r²SCAN predicts that ZrB2 (P6/mmm) (AlB2-type structure, in tension along [0001], other stresses relaxed) has a bond distance r_Zr–B (bond with the largest elongation, ε_tensile = 12.5%) of 2.686 Å, a bond distance r_Zr–B (bond with the largest elongation, ε_tensile = 15%) of 2.715 Å, a bond distance r_Zr–B (bond with the largest elongation, ε_tensile = 17.5%) of 2.746 Å, a bond distance r_Zr–B (bond with the largest elongation, ε_tensile = 20%) of 2.777 Å, a bond distance r_Zr–B (bond with the largest elongation, ε_tensile = 22.5%) of 2.809 Å and a bond distance r_Zr–B (bond with the largest elongation, ε_tensile = 25%) of 2.842 Å.